Computed values

formula, case, theory, remark, result
gaseous ZnCl(dmae), name: chloro(2-dimethylaminoethoxo)zinc, binary-encounter-Bethe (BEB) theory on G0W0 levels//ωB97X-D3(BJ), not checked against measurements, total electron-impact ionization cross section at 10 eV 0.0590 Å²; total electron-impact ionization cross section at 12 eV 0.765 Å²; total electron-impact ionization cross section at 15 eV 2.65 Å²; total electron-impact ionization cross section at 20 eV 6.73 Å²; total electron-impact ionization cross section at 30 eV 13.0 Å²; total electron-impact ionization cross section at 50 eV 18.8 Å²
gaseous GeMe3(OAc), name: (acetato)trimethylgermane, binary-encounter-Bethe (BEB) theory on Hartree-Fock orbitals with an ωB97M-V threshold, not checked against measurements, total electron-impact ionization cross section at 10 eV 0.0117 Å²; total electron-impact ionization cross section at 12 eV 0.307 Å²; total electron-impact ionization cross section at 15 eV 1.44 Å²